With r2SCAN, we obtain for BiZr4N2S (space group P-6m2) a calculated E<sub>g</sub>^SOC of 0.00 eV.
With r2SCAN, we obtain for Ca<sub>8</sub>Au<sub>2</sub>Sn (space group C2/m) a calculated E<sub>g</sub>^SOC of 0.00 eV.
With r2SCAN, we obtain for CaEu<sub>2</sub>TaO<sub>6</sub> (space group P2<sub>1</sub>/c) a calculated E<sub>g</sub>^SOC of 0.00 eV.
Calculations on Ta<sub>2</sub>AlB (space group P6<sub>3</sub>/mmc) with r2SCAN yield a calculated E<sub>g</sub>^SOC of 0.00 eV.